Simulation summary

crystal; symmetry; system; theory; remark; result
As4Mg3Pd3; P-43m, No. 215; +1.6% uniaxial strain along [111]; DFT-PBEsol; -; "unit cell dimension a 5.937 Å; ρ 5.492 g/cc; average nearest-neighbor distance ⟨dNN⟩ 2.545 Å; shortest bond length from Mg to its first coordination sphere 2.768 Å; maximum first-shell bond length around magnesium 2.992 Å; average transverse strain -0.630 %"
BaPbTi2O6; I4mm; -1% biaxial strain in the (110) plane; SevenNet-0 (machine-learned potential); -; volume 14 Å³ per atom
Ge3N8Si2Sn; Pm, No. 6; +1.5% uniaxial strain along [100], other dimensions held; DFT-PBE; doubtful: the result may have an error that comes from the set-up or the analysis; maximum first-shell bond length around nitrogen 2.020 Å
AsIn2P; I-42d, No. 122; +0.5% uniaxial strain along [001]; r²SCAN+D4; -; volume 27 Å³ per atom
S2W; -; ultrathin sheet; DFT-PBE; -; electron affinity χ 3.9 eV
HSnPO3; -; sheet; DFT-PBEsol; doubtful; conduction-band effective mass 2.68 m₀
ThZr2O6; P-31m; -; DFT-PBEsol; -; static relative permittivity 25
Sc2SeTe2; -; ultrathin sheet, +1.2% uniaxial strain in its plane, at right angles to a shortest lattice vector; GLLB-SC; -; calculated band gap 1.4 eV
NbNi11Pr; Imm2, No. 44; -; DFT-PBE; -; volume 13 Å³ per atom
CdSe2Zn; P6_3mc, No. 186; +1.5% biaxial strain in the (0001) plane; DFT-PBEsol; -; volume 26 Å³ per atom
GeSn; F-43m, No. 216; -; DFT-PBE; -; total-energy difference E − E_P2 -137.5 meV atom⁻¹
InN4Sc2Y; P2/m, No. 10; -; DFT-PBE; -; min. optical phonon freq. at Γ (imag. as negative) 108.6 1/cm